Calculated properties

With PBE+D3(BJ), we obtain for SnO in Pmn21 (-0.5% biaxial strain in the (010) plane) a maximum first-shell bond length around oxygen of 2.168 Å and a perpendicular strain ε_⊥ along the (010) normal of 0.220 %. Calculations on cubic TaN with GGA-PBE yield a N(E) within ~0.2 eV of E_F of 0.408 states/eV per atom.